DFT results

Compound  Case  Theory  Remark  Initial-state O 1s core-level binding energy shift relative to the O average in the defect-free film [eV]  O 1s binding energy shift in the initial-state approximation, relative to the same atom without the defect [eV]
a-InGaZnO4 at a low density of 5.24 g/cm³  O atom (neighbours Zn at 1.97 Å (which has 4 O), Zn at 1.99 Å (4 O), In at 2.15 Å (4 O), In at 2.20 Å (6 O); 2.56 Å from the defect) at an O vacancy holding one H (charge +1; as H on metal; the missing O was bonded to 2 In and 1 Zn; nearest metals In at 2.0 Å, In at 2.1 Å, Zn at 2.2 Å, Zn at 3.1 Å and Ga at 3.2 Å)  r2SCAN meta-GGA  not checked against measurements; a learned potential made the glass; without the cell's charged background, about 0.2 eV higher per unit of positive charge; with the core hole its sign may differ  0.32  0.63